DFT results

C6H4Br2O2Se in Pc by rVV10 (remark: doubtful) → m_h* (harmonic average over directions) 4.398 m0
Ag3S4TlZr in P-43m by rMGGAC → m_h* (harmonic average over directions) 0.898 m0
ordered GaTe0.5S0.5 in R3m by rev-vdW-DF2 → m_h* (harmonic average over directions) 0.347 m0, Voigt–Reuss–Hill shear modulus 16.57 GPa, aggregate Young's modulus Y (VRH) 41.61 GPa, elastic modulus C11 77.01 GPa, elastic modulus C12 20.75 GPa
CdP2 in Pna21, at 4 GPa by r²SCAN → m_h* (harmonic average over directions) 0.540 m0
Ba2Cl3Br in P-3m1 by vdW-DF3-opt1 → m_h* (harmonic average over directions) 1.061 m0
Pt2Se6Sn in C2/m, [010] axis strained uniaxially by -0.5% by r2SCAN+D3(BJ) → m_h* (harmonic average over directions) 0.484 m0, strain energy 0.232 meV atom⁻¹, uniaxial stress (+ tensile, − compressive) -0.619 GPa
C7H4BrNS in P21 by HSE06+D3 (remark: doubtful) → m_h* (harmonic average over directions) 4.736 m0
C26H8Br2F14N2O4 in P-1, at 1 GPa by DFT-LDA (remark: doubtful) → m_h* (harmonic average over directions) 4.739 m0
C5H10N2Se2 in C2/c by GGA-PBEsol → m_h* (harmonic average over directions) 2.411 m0
ordered Mg0.5Zn0.25Hg0.25S0.25Se0.75 in Pm, pressure: 1 GPa by GGA-PBEsol → m_h* (harmonic average over directions) 0.255 m0
C6H8Al2O4 in P-1, [001] axis strained uniaxially by +2% by rMS-RPBEl (remark: doubtful) → m_h* (harmonic average over directions) 1.293 m0
Pb2Si3O8 in C2/m by r²SCAN (remark: doubtful: it relaxed to a cell whose proportions differ from the given one's by over 8%) → m_h* (harmonic average over directions) 1.818 m0
Ag2GeO4Pb in I222, pressure: 12 GPa by mTASK → m_h* (harmonic average over directions) 0.845 m0
InGaZnO4 (IGZO) in R3m, (10-10) biaxial strain, ε = +1.5% by PBEsol+D3 → m_h* (harmonic average over directions) 1.081 m0
FO3Pb2Sc in P4/nmm by WC (remark: doubtful) → m_h* (harmonic average over directions) 0.690 m0
Sr2SI2 in P-3m1 by rev-vdW-DF2 → m_h* (harmonic average over directions) 0.672 m0, Voigt–Reuss–Hill shear modulus 10.49 GPa, aggregate Young's modulus Y (VRH) 26.62 GPa, elastic modulus C11 43.22 GPa, elastic modulus C12 12.54 GPa